Calculations on the ligand transfer O* + MoF6 → O-MoF5* + F*, which hands F to a top Mg atom (originally bonded to 5 O) on clean MgO(100) surface (1.41 nm² cell) with r²SCAN+rVV10 (remark: not checked against measurements; a higher saddle may lie on the way; a lower path may exist; the path was followed in a higher electronic state) yield a barrier height measured from the adsorbed state of 1.62 eV and an ETS − E_separated reactants of -0.77 eV.